crystal, space group, case, method, remark, result
Pd, -, "(001) film, about 14 Å thick", revPBE, -, "near-Fermi-level density of states (DOS, window half-width ≈ 0.2 eV) 2.253 states/eV per atom"
2H-SiGe, -, -, HSE06 hybrid DFT, -, computed minimum direct band gap 1.041 eV
TiNb3Mo2C3, P3m1, -, MACE-MPA-0 (machine-learned potential), -, compression modulus 235 GPa
InGaAlP3, Cm, "neutral P vacancy (next to 1 Al, 1 Ga and 2 In), +1.6% biaxial epitaxial strain on (100) (ordered-phase indexing), 36-atom simulation cell", r2SCAN meta-GGA, doubtful, computed width of the largest electronic gap close to E_F 0.811 eV
InAl3, Pmmm, "(110) surface, 4.8 Å film", DFT (PBE), -, γ_surf 0.61 J m⁻²
WSiC2, P6_3mc, "B on the C site (4-fold site), 1/16 substitution", DFT (PBE), -, substitution energy 0.47 eV
GaAl2As2P, Cm, -, DFT (PBE), -, shortest nearest-neighbor distance 2.388 angstrom
AuCu, -, "thin (110)-oriented layer, ca. 10 Å thick, outermost gold exchanged for titanium", DFT (PBE), -, spin polarization near the Fermi level 14.34 %; maximum local spin moment 0.293 μ_B
Ti2RuCu, P4/mmm, "(110) surface, d_slab = 8.6 Å", DFT (PBEsol), -, "near-Fermi-level density of states (DOS, window half-width ≈ 0.2 eV) 0.947 states/eV per atom"
Ge2PbC3, P3m1, "neutral Ge vacancy (site 2 of 2), 24-atom host supercell", DFT (PBEsol), -, "near-Fermi-level density of states (DOS, window half-width ≈ 0.4 eV) 0.273 states/eV per atom"
Sn2Si3Ge5C10, C2, -, DFT (PBE), -, atomic volume 12.5 Å^3/atom
SnSi7C8, Pm, -, PBE+D3, -, computed width of the largest electronic gap close to E_F 1.613 eV; computed energy gap between occupied and unoccupied states 1.613 eV